Calculated properties

Calculations on a Zn atom (with a share of the trapped electrons; neighbours O at 1.92, 2.00 and 2.16 Å; nearest metal In at 2.63 Å; 1.57 Å from the defect) at an O vacancy with one H 4.1 Å away (charge -1; as H on metal; the missing O was bonded to 2 In and 2 Zn; the metals nearest to the vacant site are Zn at 1.6 Å, In at 1.8 Å, In at 2.5 Å, In at 3.1 Å and Zn at 3.3 Å) in amorphous In-Zn mixed oxide with a molar In-to-Zn ratio of 1:1 with r2SCAN (remark: a learned potential made the glass; metals trap two of the electrons, and in HSE06 such forms are almost never as stable as charge +1) yield a ns(defect) − ns(no defect) within the same atom's sphere of 0.04.

Calculations on a Zn atom (with a share of the trapped electrons; neighbours O at 1.97, 2.04 and 2.16 Å; nearest metal In at 2.61 Å; 3.68 Å from the defect) at an O vacancy holding one H (charge -1; as H on metal; the missing O was bonded to 2 In and 2 Zn; nearest metals Zn at 1.8 Å, In at 2.3 Å, In at 2.4 Å, Zn at 2.7 Å and Zn at 3.6 Å) in amorphous In-Zn mixed oxide with a molar In-to-Zn ratio of 1:5 with r2SCAN (remark: a learned potential made the glass; it may ionize in a larger cell; metals trap two of the electrons, and in HSE06 such forms are almost never as stable as charge +1) yield a ns(defect) − ns(no defect) within the same atom's sphere of 0.08.

Calculations on a Zn atom (with a share of the trapped electrons; neighbours O at 1.94 and 1.98 Å; nearest metal Zn at 2.43 Å; 3.74 Å from the defect) at an O vacancy holding one H (charge -1; as H on metal; the missing O was bonded to 2 Ga and 2 Zn; nearest metals Ga at 1.8 Å, Zn at 2.2 Å, Ga at 2.4 Å, Zn at 3.3 Å and Ga at 3.6 Å) in non-crystalline In–Ga–Zn oxide with [In]:[Ga]:[Zn] = 1:3:2 with r2SCAN (remark: a learned potential made the glass; metals trap two of the electrons, and in HSE06 such forms are almost never as stable as charge +1) yield a ns(defect) − ns(no defect) within the same atom's sphere of 0.21.